Q: What does WC give for W substituting for V in ScAgV2O7 [C2] (1 in 6) (remark: doubtful: it includes the strain energy of another functional's geometry)?
A: The substitution energy is 2.14 eV.

Task: estimate the HSE06 result for N replacing C (N_C) in ZnV4GeC2 [#187] (1 in 8).
Answer: substitution energy -0.95 eV

Task: estimate the PBEsol result for Au substituting for Cu in Y2Rh3Cu [R-3m] (1 in 4).
Answer: substitution energy -0.36 eV

Q: What does PBEsol give for Sc replacing Ni (Sc_Ni) in Ni2SiO4 [#227] (1 in 16)?
A: The substitution energy is -6.23 eV.

Task: estimate the PBEsol result for Hf substituting for Po in Cs2PoI6 [Fm-3m] (1 in 4).
Answer: substitution energy -3.46 eV

Task: estimate the PET-OMat-S (machine-learned potential) result for Ga substituting for Sn in AgInSnTe4 [I-4] (1 in 5).
Answer: substitution energy -0.13 eV

Q: What does LDA give for Cl substituting for Te in PdTe2 [P-3m1] (1 in 36) (remark: doubtful: it includes the strain energy of another functional's geometry)?
A: The substitution energy is -0.22 eV.

Q: What does HSE06 give for As replacing In (As_In) in InSb [#156] (1 in 18)?
A: The substitution energy is 1.58 eV.

Q: What does PET-OMat-S (machine-learned potential) give for Co replacing Mn (Co_Mn) in Rh5MnSc2B2 [#127] (1 in 4) (remark: not the ground state)?
A: The substitution energy is 0.74 eV.

Q: What does PET-OMAD-S (machine-learned potential) give for Bi replacing Te (Bi_Te) in SnAg2STe2 [#8] (1 in 12)?
A: The substitution energy is 0.88 eV.

Task: estimate the r²SCAN result for Pd replacing Cu (Pd_Cu) in delafossite InCuO2 [#166] (1 in 7).
Answer: substitution energy 1.00 eV

Q: What does r²SCAN give for Ca replacing Sr (Ca_Sr) (4-fold site) in Mg2Sr3 [#127] (1 in 18)?
A: The substitution energy is 0.03 eV.